Computed values

monoclinic In₇Sn₃ (No. 12) | GGA-PBEsol | DOS near EF (about ±0.2 eV): 0.488 states/eV per atom
orthorhombic Ag₂TiSeTe₂ (No. 36), at the lattice parameters of Ag₂SnSeTe₂ | GGA-PBEsol | lowest zone-center optical phonon frequency (negative if imaginary): 26.27 cm^-1
tetragonal CsRbCa₂As₂ (No. 99) | GGA-PBEsol | hole conductivity effective mass (directional harmonic mean): 0.793 m0 | polycrystalline shear modulus in the Voigt-Reuss-Hill approximation: 11.06 GPa | isotropic Young's modulus in the Voigt–Reuss–Hill (VRH) scheme: 28.50 GPa | elastic stiffness c11: 46.35 GPa | elastic stiffness c12: 6.31 GPa
tetragonal Ca₃Ti₂O₇ (No. 139) | vdW-DF-C09 (remark: doubtful: it includes the strain energy of another functional's geometry) | E_form: -3.43 eV per atom; vs measured: Ca3Ti2O7 (Cmc21): formation enthalpy = -3950.5 kJ/mol, or -3.412 eV/atom (298 K)